According to DFT-r2SCAN, Ta (No. 213) has a shear modulus G of 16 GPa and a modulus of elasticity in tension of 46 GPa. As measured, Ta (Im-3m) has a shear modulus of 70 GPa and a Young's modulus of 186 GPa (wire).
At the DFT-PBEsol level, RhLa<sub>5</sub>Te<sub>4</sub> (No. 129) shows a shear modulus G of 25 GPa and a modulus of elasticity in tension of 66 GPa.
According to DFT-r2SCAN, LiCs<sub>2</sub>PO<sub>4</sub> (No. 36) has a shear modulus G of 15 GPa and a modulus of elasticity in tension of 39 GPa.
According to DFT-PBEsol, Hf<sub>6</sub>YN<sub>9</sub> (No. 148) has a shear modulus G of 93 GPa and a modulus of elasticity in tension of 236 GPa.
According to r²SCAN+U, Ti<sub>3</sub>CuBa<sub>4</sub>O<sub>12</sub> (No. 12) has a shear modulus G of 70 GPa and a modulus of elasticity in tension of 180 GPa.
At the DFT-r2SCAN level, Ti<sub>4</sub>ZnLiO<sub>8</sub> (No. 216) shows a shear modulus G of 60 GPa and a modulus of elasticity in tension of 159 GPa.
At the DFT-r2SCAN level, Zr<sub>2</sub>CN (No. 141) shows a shear modulus G of 184 GPa and a modulus of elasticity in tension of 442 GPa.
At the DFT-r2SCAN level, Pt<sub>2</sub>Pd<sub>2</sub>Co (No. 10) shows a shear modulus G of 80 GPa and a modulus of elasticity in tension of 214 GPa.
At the DFT-r2SCAN level, YIn3S6 (P21/m) shows a shear modulus G of 31 GPa and a modulus of elasticity in tension of 81 GPa.
According to DFT-r2SCAN, B20 MnSi has a shear modulus G of 106 GPa and a modulus of elasticity in tension of 268 GPa.
According to DFT-r2SCAN, Al<sub>8</sub>Fe<sub>5</sub> (No. 166) has a shear modulus G of 70 GPa and a modulus of elasticity in tension of 179 GPa.
According to DFT-r2SCAN, HfZrO4 (P21) has a shear modulus G of 97 GPa and a modulus of elasticity in tension of 251 GPa.
At the r²SCAN+rVV10 level, BiK<sub>3</sub>S<sub>3</sub> (No. 198) shows a shear modulus G of 11 GPa and a modulus of elasticity in tension of 28 GPa.
At the DFT-r2SCAN level, Zr<sub>6</sub>Mg<sub>2</sub>N<sub>9</sub> (No. 36) shows a shear modulus G of 120 GPa and a modulus of elasticity in tension of 303 GPa.
At the DFT-r2SCAN level, AlFe<sub>2</sub> (No. 164) shows a shear modulus G of 83 GPa and a modulus of elasticity in tension of 212 GPa.
According to DFT-r2SCAN, Ni<sub>17</sub>Co<sub>16</sub>Sc<sub>15</sub> (No. 216) has a shear modulus G of 52 GPa and a modulus of elasticity in tension of 138 GPa.
At the DFT-r2SCAN level, HgAs2O6 (P-31m) shows a shear modulus G of 45 GPa and a modulus of elasticity in tension of 122 GPa.
At the DFT-r2SCAN level, Hf<sub>2</sub>AlLiN<sub>4</sub> (No. 7) shows a shear modulus G of 84 GPa and a modulus of elasticity in tension of 214 GPa.
According to DFT-r2SCAN, SnBeO<sub>3</sub> (No. 167) has a shear modulus G of 111 GPa and a modulus of elasticity in tension of 284 GPa.
At the DFT-r2SCAN level, SnOs<sub>4</sub>Ti<sub>2</sub>Ge (No. 123) shows a shear modulus G of 134 GPa and a modulus of elasticity in tension of 343 GPa.
According to r²SCAN+rVV10, Ga<sub>2</sub>ZnLiNaTe<sub>5</sub> (No. 19) has a shear modulus G of 19 GPa and a modulus of elasticity in tension of 48 GPa.
According to DFT-r2SCAN, Ga<sub>2</sub>Pt<sub>3</sub>Si<sub>4</sub> (No. 59) has a shear modulus G of 32 GPa and a modulus of elasticity in tension of 89 GPa.
According to DFT-r2SCAN, CuTmO<sub>2</sub> (No. 58) has a shear modulus G of 60 GPa and a modulus of elasticity in tension of 154 GPa.
At the DFT-r2SCAN level, CuAlP4 (P41) shows a shear modulus G of 51 GPa and a modulus of elasticity in tension of 129 GPa.